Computed values

Task: estimate the r²SCAN result for tetragonal Mn2ReO6 [P42/mnm, #136] (remark: the magnetic order is undecided).
Answer: net magnetization 1.00 Bohr magnetons per atom

Task: estimate the r²SCAN+rVV10 result for monoclinic TlAg2CuTe2 [C2/m, #12].
Answer: net magnetization 0.00 Bohr magnetons per atom

Q: What does r²SCAN give for monoclinic BaAlH3 [P21/m, #11]?
A: The net magnetization is 0.00 Bohr magnetons per atom.

Task: estimate the r²SCAN result for NaScPb [Pnma].
Answer: net magnetization 0.00 Bohr magnetons per atom